Calculated properties

crystal, space group, case, functional, remark, result
alpha-Al₂O₃, -, "Zr(Al)-Mg(Al), charge +1, spin 1/2, about C1 symmetry, nucleus: O with 3 Al at 1.86 to 1.95 Å and 1 Mg at 2.10 Å, 2.71 Å from the atom with the most spin", HSE06, -, a_iso(¹⁷O) -2.87 MHz; ¹⁷O dipolar hyperfine coupling T (A∥ = a_iso + 2T) -3.93 MHz; ¹⁷O quadrupole coupling constant 2.92 MHz; ηQ 0.18; N↑ − N↓ in the atom's Voronoi cell 0.020 electrons; PAW-sphere s spin population of the atom 0.001 electrons
m-HfO₂, -, "Zr(Hf)-Sc(Hf), charge 0, spin 1/2, about C1 symmetry, nucleus: O with 3 Hf at 2.03 to 2.16 Å, 2.76 Å from the atom with the most spin", PBEsol on HSE06 geometries, -, a_iso(¹⁷O) -4.89 MHz; ¹⁷O dipolar hyperfine coupling T (A∥ = a_iso + 2T) -11.9 MHz; ¹⁷O quadrupole coupling constant -1.24 MHz; N↑ − N↓ in the atom's Voronoi cell 0.076 electrons
monoclinic ZrO2, P21/c, "Nb on Zr's site next to interstitial H, charge -1, spin 1/2, about C1 symmetry, nucleus: O with 2 Zr at 2.02 to 2.10 Å, 1 Nb at 2.10 Å and 1 H at 2.13 Å, 2.1 Å from the atom with the most spin", r2SCAN on HSE06 geometries, in a test radical the isotropic part was over 25% off the all-electron value, a_iso(¹⁷O) -0.90 MHz; ¹⁷O dipolar hyperfine coupling T (A∥ = a_iso + 2T) -3.28 MHz